## (10-11) Li2CaAg2As2 surface in R-3m, 11.2 Å thick
DFT (r2SCAN) results
specific surface energy: 0.89 J m⁻²

## Ti2WCu4Al in P21/m, (010) surface, 8.4 Å film
DFT (r2SCAN) results
specific surface energy: 2.11 J m⁻²

## KMnO4 in Pnma, (001) surface, 7.4 Å film
DFT (r2SCAN) results
specific surface energy: 0.16 J m⁻²

## (110) BaZnP surface in C2/m, 11.7 Å thick
r²SCAN+SOC results
specific surface energy: 0.81 J m⁻²

## Sc5RuAu4 in P4/mmm, (110) surface, 9.3 Å film
hybrid DFT (HSE06) results
remark: doubtful: it includes the strain energy of another functional's geometry
specific surface energy: 1.37 J m⁻²

## (101) CeRuAsO surface in P4/nmm, 7.2 Å thick
PET-OMat-S (machine-learned potential) results
specific surface energy: 1.36 J m⁻²

## (001) HfTi2VO8 surface in Immm, 9.9 Å thick
DFT (r2SCAN) results
specific surface energy: 0.91 J m⁻²

## Pb2SnSTe2 in P-3m1, (11-20) surface, 4.4 Å film
DFT (r2SCAN) results
specific surface energy: 0.19 J m⁻²

## (001) K2IrCl2Br4 surface in C2/m, 17.5 Å thick
SevenNet-0 (machine-learned potential) results
specific surface energy: 0.05 J m⁻²

## SrCu3 in R-3m, (11-20) surface, 4.2 Å film
rev-vdW-DF2 results
remark: doubtful: it includes the strain energy of another functional's geometry
specific surface energy: 1.03 J m⁻²

## (100) MgIrGe surface in P4/nmm, 6.1 Å thick
DFT (r2SCAN) results
specific surface energy: 1.36 J m⁻²

## (110) IrCoPtAl surface in P4mm, 7.8 Å thick
DFT (r2SCAN) results
specific surface energy: 2.11 J m⁻²